Computed values

BLYP predicts that Co<sub>3</sub>Fe<sub>2</sub>Mn in P4mm, tetragonal has a net magnetization of 1.92 μ_B/atom. OFR2 gives TiIrCoIn in F-43m a net magnetization of 0.25 μ_B/atom.